First-principles data

Q: What does r2SCAN meta-GGA give for hexagonal Co₂GaLa [#194] (same cell size and shape as LaPd₂Ga) (remark: doubtful)?
A: The density of states N(E) averaged over approximately E_F ± 0.2 eV is 0.985 states/eV per atom.

Q: What does GW (G0W0 from PBEsol) give for hcp aluminium [#194] (at p = 5 GPa)?
A: The density of states N(E) averaged over approximately E_F ± 0.2 eV is 0.394 states/eV per atom and the average electron speed at the Fermi level is 14.70 10⁵ m/s.

Task: estimate the rev-vdW-DF2 result for TiSn2S2Te2Se2 [C2/m] (-1% biaxial strain in the (100) plane).
Answer: ΔE vs. the undeformed cell 1.083 meV atom⁻¹ and mean in-plane stress σ_∥ (positive = tensile) -0.614 GPa

Task: estimate the HSE06 hybrid DFT result for monoclinic Co₂CuFeGe₈La₄ [#8].
Answer: volume 19.3 A^3/atom

Q: What does WC give for tetragonal magnesium boronitride (Mg₃BN₃) [#123] ((100) biaxial strain, ε_∥ = +1.5%, ε_⊥ = 0) (remark: doubtful: the gap is so narrow that the bands may be crossed or inverted)?
A: The calculated minimum direct band gap is 0.254 eV.

Q: What does HSE06+D3 give for orthorhombic carbon monoxide (CO) [#62] (at p = 0.5 GPa)?
A: The calculated E_g is 7.29 eV.

Q: What does DFT (PBEsol) give for tetragonal AsFePdPt₄ [#123]?
A: The D_calc is 15.81 g/cm3, the mean nearest-neighbor separation is 2.581 Å, the cell parameter a is 3.915 Å, the unit-cell parameter c is 6.972 Å and the average nearest-neighbor distance at the 8-coordinate As site is 2.525 Å.

Task: estimate the rVV10 result for monoclinic C₄H₆N₆O₃ [#15] (under biaxial strain of -2.4% in the (001) plane).
Answer: calculated E_g 1.76 eV

Task: estimate the HSE06 hybrid DFT result for orthorhombic Ga₂N₄ScY [#25].
Answer: E_f -1.00 eV/atom

Task: estimate the HSE06 hybrid DFT result for trigonal AgBi₂In₂La [#164] (same cell size and shape as AgLi₂LaBi₂).
Answer: density of states N(E) averaged over approximately E_F ± 0.2 eV 0.454 states/eV per atom

Task: estimate the BLYP result for trigonal Cl₆NaSbSr [#149].
Answer: C33 24.40 GPa, C44 8.01 GPa, Poisson's ratio from the Hill-averaged bulk and shear moduli 0.351, polycrystalline longitudinal elastic wave velocity v_l 3.451 km s⁻¹, polycrystalline shear wave velocity 1.656 km s⁻¹ and Θ_D (elastic) 176.9 K

Task: estimate the EAM (force field) result for hexagonal AlCoPt [#194].
Answer: lowest zone-centre optic mode frequency (negative when imaginary) -78.62 1/cm

Q: What does DFT (PBEsol) give for trigonal Co₃Ga₂Ni [#164] (same cell size and shape as Rh₃NiGa₂)?
A: The magnetization M is 0.50 μB/atom.

Task: estimate the DFT (PBEsol) result for Na4SnP2 [R-3m].
Answer: density of states N(E) averaged over approximately E_F ± 0.2 eV 0.426 states/eV per atom

Task: estimate the r2SCAN meta-GGA result for tetragonal Cl₄HLi₅ [#139] (-1% [110] uniaxial strain).
Answer: volume 15.3 A^3/atom

Q: What does MS-B86bl give for tetragonal SnTa₂ [#139]?
A: The density of states N(E) averaged over approximately E_F ± 0.2 eV is 0.444 states/eV per atom and the average electron speed at the Fermi level is 5.148 10⁵ m/s.

Q: What does PET-OMat-S+D3(BJ) (machine-learned potential) give for monoclinic ordered Ag₂Si₀.₅Ge₀.₅S₃ [#8]?
A: The volume is 21.2 A^3/atom.

Task: estimate the r2SCAN meta-GGA result for tetragonal Fe₅Ga₇ [#107].
Answer: D_calc 6.946 g/cm3, mean nearest-neighbor separation 2.445 Å, cell parameter a 7.895 Å, unit-cell parameter c 5.885 Å and d_avg (Ga site to first-shell neighbours) 2.632 Å

Task: estimate the r2SCAN meta-GGA result for tetragonal Ag₂LiMg₃ [#123].
Answer: volume 18.4 A^3/atom

Task: estimate the DFT-LDA result for monoclinic C₆H₁₄O₅ [#5] (at p = 4.5 GPa).
Answer: directionally averaged hole effective mass (harmonic mean) 1.972 m_e

Q: What does r2SCAN meta-GGA give for hexagonal InSc₂Se [#194]?
A: The density of states N(E) averaged over approximately E_F ± 0.2 eV is 0.567 states/eV per atom, the Voigt–Reuss–Hill shear modulus is 43.20 GPa, the Young's modulus (Voigt–Reuss–Hill average) is 108.5 GPa, the C11 is 114.6 GPa, the C12 is 41.34 GPa and the C13 is 58.36 GPa.

Q: What does HSE06 hybrid DFT give for trigonal B₂F₂O₃Pb [#157] (remark: doubtful: it includes the strain energy of another functional's geometry)?
A: The E_f is -2.51 eV/atom.

Q: What does HSE06 hybrid DFT give for Ta3WC4 [Pm-3m]?
A: The calculated E_g is 0.00 eV.

Q: What does MACE-MPA-0+D3(BJ) (machine-learned potential) give for orthorhombic LaLuN₄O₂Ta₂ [#42]?
A: The E_f is -2.07 eV/atom.